Calculated properties

isolated neutral H–Sb diatomic system, lowest electronic state found, interaction energy divided by the bare nuclear Coulomb repulsion | scalar-relativistic r2SCAN (remark: not checked against measurements) | screening function of the repulsive pair potential at 0.6 Å: 0.0579 | screening function of the repulsive pair potential at 0.7 Å: 0.0414 | screening function of the repulsive pair potential at 0.8 Å: 0.0292 | screening function of the repulsive pair potential at 0.9 Å: 0.0198 | screening function of the repulsive pair potential at 1 Å: 0.0124 | screening function of the repulsive pair potential at 1.1 Å: 0.00672
an isolated pair of neutral S and Os atoms, lowest electronic state found, the interaction energy over the bare nuclei's repulsion | scalar-relativistic r2SCAN (remark: not checked against measurements; lacks spin-orbit coupling, which matters here) | screening function of the repulsive pair potential at 1.6 Å: 0.000142 | screening function of the repulsive pair potential at 1.8 Å: -0.000328 | screening function of the repulsive pair potential at 2 Å: -0.000526
isolated neutral C–Zr diatomic system, lowest electronic state found, interaction energy divided by the bare nuclear Coulomb repulsion | scalar-relativistic r2SCAN (remark: not checked against measurements) | screening function of the repulsive pair potential at 0.4 Å: 0.113 | screening function of the repulsive pair potential at 0.45 Å: 0.0924 | screening function of the repulsive pair potential at 0.5 Å: 0.0762 | screening function of the repulsive pair potential at 0.6 Å: 0.0532
isolated neutral Mo–Bi diatomic system, lowest electronic state found, interaction energy divided by the bare nuclear Coulomb repulsion | scalar-relativistic r2SCAN (remark: not checked against measurements; lacks spin-orbit coupling, which matters here) | screening function of the repulsive pair potential at 1.2 Å: 0.00321 | screening function of the repulsive pair potential at 1.3 Å: 0.00236 | screening function of the repulsive pair potential at 1.4 Å: 0.00173 | screening function of the repulsive pair potential at 1.5 Å: 0.00126 | screening function of the repulsive pair potential at 1.6 Å: 0.000896 | screening function of the repulsive pair potential at 1.8 Å: 0.000402
an isolated pair of neutral Ni and Mo atoms, lowest electronic state found, the interaction energy over the bare nuclei's repulsion | scalar-relativistic r2SCAN (remark: not checked against measurements) | screening function of the repulsive pair potential at 1.2 Å: 0.00275 | screening function of the repulsive pair potential at 1.3 Å: 0.00176 | screening function of the repulsive pair potential at 1.4 Å: 0.00109 | screening function of the repulsive pair potential at 1.5 Å: 0.000637 | screening function of the repulsive pair potential at 1.6 Å: 0.000338 | screening function of the repulsive pair potential at 1.8 Å: 1.2e-05
an isolated pair of neutral Hf and Bi atoms, lowest electronic state found, the interaction energy over the bare nuclei's repulsion | scalar-relativistic r2SCAN (remark: not checked against measurements; lacks spin-orbit coupling, which matters here) | screening function of the repulsive pair potential at 1.2 Å: 0.00206 | screening function of the repulsive pair potential at 1.3 Å: 0.00148 | screening function of the repulsive pair potential at 1.4 Å: 0.00107 | screening function of the repulsive pair potential at 1.5 Å: 0.000767 | screening function of the repulsive pair potential at 1.6 Å: 0.000544 | screening function of the repulsive pair potential at 1.8 Å: 0.000253
isolated neutral Mg–Ta diatomic system, lowest electronic state found, interaction energy divided by the bare nuclear Coulomb repulsion | scalar-relativistic r2SCAN (remark: not checked against measurements; lacks spin-orbit coupling, which matters here) | screening function of the repulsive pair potential at 1.5 Å: 0.00178 | screening function of the repulsive pair potential at 1.6 Å: 0.00135 | screening function of the repulsive pair potential at 1.8 Å: 0.000764 | screening function of the repulsive pair potential at 2 Å: 0.000384 | screening function of the repulsive pair potential at 2.2 Å: 0.000119 | screening function of the repulsive pair potential at 2.4 Å: -3.94e-05
an isolated pair of neutral S and Xe atoms, lowest electronic state found, the interaction energy over the bare nuclei's repulsion | scalar-relativistic r2SCAN (remark: not checked against measurements) | screening function of the repulsive pair potential at 0.25 Å: 0.181 | screening function of the repulsive pair potential at 0.3 Å: 0.145 | screening function of the repulsive pair potential at 0.35 Å: 0.114 | screening function of the repulsive pair potential at 0.4 Å: 0.0917 | screening function of the repulsive pair potential at 0.45 Å: 0.0751 | screening function of the repulsive pair potential at 0.5 Å: 0.0627
isolated neutral P–Mn diatomic system, lowest electronic state found, interaction energy divided by the bare nuclear Coulomb repulsion | scalar-relativistic r2SCAN (remark: not checked against measurements) | screening function of the repulsive pair potential at 0.2 Å: 0.268 | screening function of the repulsive pair potential at 0.25 Å: 0.214 | screening function of the repulsive pair potential at 0.3 Å: 0.169 | screening function of the repulsive pair potential at 0.35 Å: 0.133 | screening function of the repulsive pair potential at 0.4 Å: 0.107 | screening function of the repulsive pair potential at 0.45 Å: 0.0871
isolated neutral Y–Os diatomic system, lowest electronic state found, interaction energy divided by the bare nuclear Coulomb repulsion | scalar-relativistic r2SCAN (remark: not checked against measurements; lacks spin-orbit coupling, which matters here) | screening function of the repulsive pair potential at 1.8 Å: -5.61e-05 | screening function of the repulsive pair potential at 2 Å: -0.000176
an isolated pair of neutral Be and Au atoms, lowest electronic state found, the interaction energy over the bare nuclei's repulsion | scalar-relativistic r2SCAN (remark: not checked against measurements) | screening function of the repulsive pair potential at 1 Å: 0.00880 | screening function of the repulsive pair potential at 1.1 Å: 0.00585 | screening function of the repulsive pair potential at 1.2 Å: 0.00377 | screening function of the repulsive pair potential at 1.3 Å: 0.00226 | screening function of the repulsive pair potential at 1.4 Å: 0.00116 | screening function of the repulsive pair potential at 1.5 Å: 0.000358
isolated neutral Zn–W diatomic system, lowest electronic state found, interaction energy divided by the bare nuclear Coulomb repulsion | scalar-relativistic r2SCAN (remark: not checked against measurements; lacks spin-orbit coupling, which matters here) | screening function of the repulsive pair potential at 1.6 Å: 0.000601 | screening function of the repulsive pair potential at 1.8 Å: 0.000280 | screening function of the repulsive pair potential at 2 Å: 9.84e-05 | screening function of the repulsive pair potential at 2.2 Å: 3.4e-06 | screening function of the repulsive pair potential at 2.4 Å: -4.14e-05
isolated neutral C–K diatomic system, lowest electronic state found, interaction energy divided by the bare nuclear Coulomb repulsion | scalar-relativistic r2SCAN (remark: not checked against measurements) | screening function of the repulsive pair potential at 1.4 Å: 0.00395 | screening function of the repulsive pair potential at 1.5 Å: 0.00283 | screening function of the repulsive pair potential at 1.6 Å: 0.00196 | screening function of the repulsive pair potential at 1.8 Å: 0.000176 | screening function of the repulsive pair potential at 2 Å: -0.00162 | screening function of the repulsive pair potential at 2.2 Å: -0.00279
isolated neutral Zr–Mo diatomic system, lowest electronic state found, interaction energy divided by the bare nuclear Coulomb repulsion | scalar-relativistic r2SCAN (remark: not checked against measurements) | screening function of the repulsive pair potential at 0.3 Å: 0.126 | screening function of the repulsive pair potential at 0.35 Å: 0.0993 | screening function of the repulsive pair potential at 0.4 Å: 0.0809 | screening function of the repulsive pair potential at 0.45 Å: 0.0641 | screening function of the repulsive pair potential at 0.5 Å: 0.0510 | screening function of the repulsive pair potential at 0.6 Å: 0.0341
an isolated pair of neutral Ru and Hg atoms, lowest electronic state found, the interaction energy over the bare nuclei's repulsion | scalar-relativistic r2SCAN (remark: not checked against measurements) | screening function of the repulsive pair potential at 1.5 Å: 0.000997 | screening function of the repulsive pair potential at 1.6 Å: 0.000710 | screening function of the repulsive pair potential at 1.8 Å: 0.000329 | screening function of the repulsive pair potential at 2 Å: 0.000137 | screening function of the repulsive pair potential at 2.2 Å: 4.61e-05 | screening function of the repulsive pair potential at 2.4 Å: -1.59e-06
an isolated pair of neutral Co and Ge atoms, lowest electronic state found, the interaction energy over the bare nuclei's repulsion | scalar-relativistic r2SCAN (remark: not checked against measurements) | screening function of the repulsive pair potential at 0.25 Å: 0.181 | screening function of the repulsive pair potential at 0.3 Å: 0.142 | screening function of the repulsive pair potential at 0.35 Å: 0.113 | screening function of the repulsive pair potential at 0.4 Å: 0.0867 | screening function of the repulsive pair potential at 0.45 Å: 0.0675 | screening function of the repulsive pair potential at 0.5 Å: 0.0536